First-principles data

With B2GP-PLYP-D3(BJ)//ωB97X-D3(BJ), we obtain for gaseous BH2(OH2) (name: aquadihydridoboron) (remark: not checked against measurements; the neutral has a lower form) a vertical ionization potential of 6.62 eV, a first adiabatic ionization energy of 5.53 eV and an adiabatic EA (anion relaxes to weakly associated fragments) of 3.55 eV.
Calculations on gaseous SiCl3(NSi2H6) (name: trichloro(disilylamino)silane) with r²SCAN-D4//ωB97X-D3(BJ) (remark: not checked against measurements) yield a vertical ionization potential of 9.69 eV, a first adiabatic ionization energy of 9.24 eV, an EA_adiab of 0.71 eV and an anion vertical electron detachment energy (VEDE) of 2.91 eV.